We ran DFT (PBEsol) on a neutral V_Al center (site 1 of 5) in monoclinic CuAl7 in P2/m (32-atom cell) and found that its density of states within about 0.4 eV of the Fermi level is 0.384 states/eV per atom.

When cubic Li15Si4 in I-43d is calculated with DFT-LDA (remark: doubtful), the density of states within about 0.4 eV of the Fermi level is 0.245 states/eV per atom.

When a Be_Cu center in tetragonal MgCuAs in P4/nmm (1 in 8) is calculated with vdW-DF-cx, the density of states within about 0.4 eV of the Fermi level is 0.136 states/eV per atom.

When trigonal PdNiSi in P31m is calculated with PW91, the density of states within about 0.4 eV of the Fermi level is 0.227 states/eV per atom.

We ran DFT (PBE) on hexagonal Ni2AsSb in P-6m2 and found that its density of states within about 0.4 eV of the Fermi level is 0.578 states/eV per atom.

When a neutral O vacancy (next to 2 Re) in ReTcO6 in P4/mmm (32-atom cell) is calculated with DFT (PBEsol), the density of states within about 0.4 eV of the Fermi level is 0.311 states/eV per atom.

When Ga substituting for Sn in SnSi2Ge3 in P3m1 (1 in 4) is calculated with DFT (PBE), the density of states within about 0.4 eV of the Fermi level is 0.095 states/eV per atom.

We ran DFT (PBE) on LuPtSn in P-62m and found that its density of states within about 0.4 eV of the Fermi level is 0.359 states/eV per atom.

When a neutral Si-on-Pd antisite (4-fold site) in Pd2Si in P31m (27-atom cell) is calculated with r2SCAN+rVV10, the density of states within about 0.4 eV of the Fermi level is 0.217 states/eV per atom.

When BaMo6S8 in R-3 is calculated with r2SCAN meta-GGA, the density of states within about 0.4 eV of the Fermi level is 0.461 states/eV per atom.

We ran SCAN on orthorhombic RuIr3O8 in Cmmm and found that its density of states within about 0.4 eV of the Fermi level is 0.449 states/eV per atom.

When cubic NaPd3O4 in Pm-3n is calculated with LAK, the density of states within about 0.4 eV of the Fermi level is 0.346 states/eV per atom.

When a neutral Zr-on-Hf antisite (site 2 of 2) in Hf3Zr2N5 in Immm (30-atom cell) is calculated with r2SCAN meta-GGA, the density of states within about 0.4 eV of the Fermi level is 0.294 states/eV per atom.

When a Cr_W center in orthorhombic W2MoSi6 in Fmmm (1 in 6) is calculated with DFT-LDA, the density of states within about 0.4 eV of the Fermi level is 0.150 states/eV per atom.

We ran DFT (PBEsol) on Ga substituting for Ge (next to 1 Au, 3 Pt and 6 Zn) in PtAuZn2Ge2 in R3m (1 in 8) and found that its density of states within about 0.4 eV of the Fermi level is 0.377 states/eV per atom.

When a neutral V_O center (next to 3 Al and 1 Cu) in cubic CuGaAl4O8 in F-43m (28-atom cell) is calculated with vdW-DF-cx, the density of states within about 0.4 eV of the Fermi level is 0.014 states/eV per atom.

We ran DFT (PBEsol) on Fe substituting for Ru in Ru2NiAl3 in Cmmm (25% Fe) (remark: doubtful) and found that its density of states within about 0.4 eV of the Fermi level is 0.412 states/eV per atom.

We ran DFT-LDA on a P_B center (site 1 of 2) in orthorhombic ScTaB4 in Pmmm (25% P) and found that its density of states within about 0.4 eV of the Fermi level is 0.388 states/eV per atom.

When a neutral Hg_Sn center in tetragonal Mg6HgSn in P4/mmm (32-atom cell) is calculated with BLYP, the density of states within about 0.4 eV of the Fermi level is 0.388 states/eV per atom.

We ran DFT (PBEsol) on tetragonal RuRh in P4/mmm and found that its density of states within about 0.4 eV of the Fermi level is 1.081 states/eV per atom, its shear modulus (Hill average) is 200.8 GPa, its Young's modulus (Hill average) is 499.1 GPa, its Poisson's ratio (Hill average) is 0.243, its longitudinal speed of sound in a polycrystal is 6.839 km/s and its transverse speed of sound in a polycrystal is 3.987 km/s.

We ran DFT (PBEsol) on a neutral Si_Ge center (3-fold site) in trigonal Ge2Si3C3Sn2 in P3m1 (30-atom cell) and found that its density of states within about 0.4 eV of the Fermi level is 0.092 states/eV per atom.

We ran DFT (PBEsol) on a neutral V_Ta center (site 1 of 2) in orthorhombic Ta3NbC4 in Cmmm (32-atom cell) and found that its density of states within about 0.4 eV of the Fermi level is 0.306 states/eV per atom.

When Hf2Ti4C3N3 in C2 is calculated with DFT (PBE), the density of states within about 0.4 eV of the Fermi level is 0.312 states/eV per atom.

We ran PBE+D3 on hexagonal lutetium disilicide and found that its density of states within about 0.4 eV of the Fermi level is 0.475 states/eV per atom.